Q: What does DFT (LDA) give for HgZn3S4 (space group P3m1)?
A: The hole mass (harmonic mean over directions) is 0.339 m_e.